First-principles data

## Na2Ba2Au12Ga3 in C2/m
DFT (r2SCAN) results
computed band gap: 0.00 eV